DFT results

- reaction Ru(Me-amd)2(CO)2* → Ru(Me-amd)2(CO)* + CO* on Ru(0001) precovered with 15.7 Zn per nm², 1.59 nm² cell, Me-amd: N,N'-dimethylacetamidinate: rev-vdW-DF2 breaking Ru-C bond distance at the TS 2.24 Å, transition-state imaginary-mode wavenumber with immobile slab atoms, sign dropped 48 1/cm, q_Bader(ads) at the TS -0.50 e, ZPE correction to the forward barrier -0.02 eV